{"compound": "amorphous InGaZnO4 cooled from the melt at 3 K/ps", "system": "O atom (neighbours In at 2.19 Å (which has 5 O), In at 2.21 Å (5 O), In at 2.23 Å (5 O), In at 2.32 Å (6 O); 2.64 Å from the defect) at an O vacancy (charge +1; the missing O was bonded to 2 In and 1 Zn; nearest metals Zn at 1.9 Å, In at 2.0 Å, In at 2.0 Å, Ga at 3.3 Å and Zn at 3.6 Å)", "method": "r2SCAN meta-GGA", "remark": "a learned potential made the glass; this form is never the stable one in HSE06", "net s spin on the atom (in its PAW sphere) [electrons]": 0.012, "net p spin on the atom (in its PAW sphere) [electrons]": 0.068}